Computed values

ScIr contact on CdS(000-1); r2SCAN with HSE06 band edges (remark: this method failed its lab check); electron barrier 0.92 eV; hole barrier 1.24 eV